[DFT-HSE06] ordered Sc0.125Al0.875N (Cm, monoclinic), Cr atom occupying an Al lattice site, chemically ordered alloy, 2a site, 4 N neighbors, mean bond length 1.91 Å: r_min(Cr–N), charge state q = +2 = 1.77 Å, displacement of Cr from the lattice site in charge state +2 = 0.01 Å, r_min(Cr–N), charge state q = +1 = 1.83 Å, displacement of Cr from the lattice site in charge state +1 = 0.05 Å, r_min(Cr–N), charge state q = 0 = 1.94 Å, displacement of Cr from the lattice site in charge state 0 = 0.11 Å